r²SCAN+rVV10 run on tetragonal (P42/nmc) Hf0.5Zr0.5O2 with Ge on 6.25% of the cation sites, clamped to the polar phase's (001) plane at -3% biaxial strain, in its own lowest orientation, one quasi-random Hf15Zr15Ge2O64 cell (remark: the tetragonal cell is distorted, and is tetragonal only on average) finished: effective coordination number of Ge = 4.0, average bond distance of Ge to its bonded neighbors = 1.772 Å, effective coordination number of Hf = 6.2, average bond distance of Hf to its bonded neighbors = 2.099 Å, effective coordination number of Zr = 6.5, average bond distance of Zr to its bonded neighbors = 2.129 Å